First-principles data

MgB2F8 [#164] | vdW-DF-cx | calculated ΔE (lowest direct gap − fundamental gap, free-standing 1L) 0.00 eV | ionisation energy of a free-standing layer 9.89 eV | work function difference ΔΦ between the two faces of a free-standing layer 0.00 eV | calculated band gap shift of the free-standing single layer relative to the bulk -0.06 eV | net sheet magnetisation of a free-standing layer 0 μB per nm²
BiSbTe3 [#160] | rev-vdW-DF2 | calculated ΔE (lowest direct gap − fundamental gap, free-standing 1L) 0.26 eV | ionisation energy of a free-standing layer 5.32 eV | work function difference ΔΦ between the two faces of a free-standing layer 0.05 eV | calculated band gap shift of the free-standing single layer relative to the bulk 0.60 eV | net sheet magnetisation of a free-standing layer 0 μB per nm²
LiGeI3 [#160] | r2SCAN+D4 | calculated ΔE (lowest direct gap − fundamental gap, free-standing 1L) 0.00 eV | ionisation energy of a free-standing layer 6.58 eV | work function difference ΔΦ between the two faces of a free-standing layer 1.21 eV | calculated band gap shift of the free-standing single layer relative to the bulk -0.13 eV | net sheet magnetisation of a free-standing layer 0 μB per nm²
TaCuLi2Se4 [#23] | vdW-DF-cx | calculated ΔE (lowest direct gap − fundamental gap, free-standing 1L) 0.13 eV | ionisation energy of a free-standing layer 5.91 eV | work function difference ΔΦ between the two faces of a free-standing layer 0.00 eV | calculated band gap shift of the free-standing single layer relative to the bulk 0.36 eV | net sheet magnetisation of a free-standing layer 0 μB per nm²
ZrCu2Br6 [#147] | optB86b-vdW | calculated ΔE (lowest direct gap − fundamental gap, free-standing 1L) 0.17 eV | ionisation energy of a free-standing layer 5.88 eV | work function difference ΔΦ between the two faces of a free-standing layer 0.00 eV | calculated band gap shift of the free-standing single layer relative to the bulk 0.01 eV | net sheet magnetisation of a free-standing layer 0 μB per nm²
BiTlSeBr2 [#11] | rev-vdW-DF2 | calculated ΔE (lowest direct gap − fundamental gap, free-standing 1L) 0.06 eV | ionisation energy of a free-standing layer 6.51 eV | work function difference ΔΦ between the two faces of a free-standing layer 0.00 eV | calculated band gap shift of the free-standing single layer relative to the bulk -0.07 eV | net sheet magnetisation of a free-standing layer 0 μB per nm²
matlockite-type CaBrF | rev-vdW-DF2 | calculated ΔE (lowest direct gap − fundamental gap, free-standing 1L) 0.06 eV | ionisation energy of a free-standing layer 7.66 eV | work function difference ΔΦ between the two faces of a free-standing layer 0.00 eV | calculated band gap shift of the free-standing single layer relative to the bulk 0.17 eV | net sheet magnetisation of a free-standing layer 0 μB per nm²
PdRhSe2I2 [C2/m] | r2SCAN+rVV10 | calculated ΔE (lowest direct gap − fundamental gap, free-standing 1L) 0.11 eV | ionisation energy of a free-standing layer 5.38 eV | work function difference ΔΦ between the two faces of a free-standing layer 0.00 eV | calculated band gap shift of the free-standing single layer relative to the bulk 0.09 eV | net sheet magnetisation of a free-standing layer 0 μB per nm²
ZnGeI4 [#6] | r2SCAN+D4 | calculated ΔE (lowest direct gap − fundamental gap, free-standing 1L) 0.00 eV | ionisation energy of a free-standing layer 6.19 eV | work function difference ΔΦ between the two faces of a free-standing layer 0.39 eV | calculated band gap shift of the free-standing single layer relative to the bulk 0.22 eV | net sheet magnetisation of a free-standing layer 0 μB per nm²
TaHS2 [Cm] | r2SCAN+D3 | calculated ΔE (lowest direct gap − fundamental gap, free-standing 1L) 0.00 eV | ionisation energy of a free-standing layer 4.90 eV | work function difference ΔΦ between the two faces of a free-standing layer 1.57 eV | calculated band gap shift of the free-standing single layer relative to the bulk 0.77 eV | net sheet magnetisation of a free-standing layer 0 μB per nm²
PtYCl7 [#146] | r2SCAN+D4 | calculated ΔE (lowest direct gap − fundamental gap, free-standing 1L) 0.00 eV | ionisation energy of a free-standing layer 7.88 eV | work function difference ΔΦ between the two faces of a free-standing layer 1.15 eV | calculated band gap shift of the free-standing single layer relative to the bulk -0.04 eV | net sheet magnetisation of a free-standing layer 0 μB per nm²
InCdS2Cl [#156] | rev-vdW-DF2 | calculated ΔE (lowest direct gap − fundamental gap, free-standing 1L) 0.00 eV | ionisation energy of a free-standing layer 6.55 eV | work function difference ΔΦ between the two faces of a free-standing layer 1.48 eV | calculated band gap shift of the free-standing single layer relative to the bulk 0.03 eV | net sheet magnetisation of a free-standing layer 0 μB per nm²
SnGeS2 [#26] | optB86b-vdW | calculated ΔE (lowest direct gap − fundamental gap, free-standing 1L) 0.26 eV | ionisation energy of a free-standing layer 5.29 eV | work function difference ΔΦ between the two faces of a free-standing layer 0.35 eV | calculated band gap shift of the free-standing single layer relative to the bulk 1.60 eV | net sheet magnetisation of a free-standing layer 0 μB per nm²
RbCsO [#12] | vdW-DF-cx | calculated ΔE (lowest direct gap − fundamental gap, free-standing 1L) 0.02 eV | ionisation energy of a free-standing layer 1.87 eV | work function difference ΔΦ between the two faces of a free-standing layer 0.00 eV | calculated band gap shift of the free-standing single layer relative to the bulk -0.67 eV | net sheet magnetisation of a free-standing layer 0 μB per nm²
HgGa2Te4 [I-42m] | r2SCAN+rVV10 | calculated ΔE (lowest direct gap − fundamental gap, free-standing 1L) 0.00 eV | ionisation energy of a free-standing layer 5.23 eV | work function difference ΔΦ between the two faces of a free-standing layer 0.00 eV | calculated band gap shift of the free-standing single layer relative to the bulk 0.34 eV | net sheet magnetisation of a free-standing layer 0 μB per nm²
Ba2SeI2 [#166] | r2SCAN+rVV10 | calculated ΔE (lowest direct gap − fundamental gap, free-standing 1L) 0.20 eV | ionisation energy of a free-standing layer 7.07 eV | work function difference ΔΦ between the two faces of a free-standing layer 0.00 eV | calculated band gap shift of the free-standing single layer relative to the bulk 0.27 eV | net sheet magnetisation of a free-standing layer 0 μB per nm²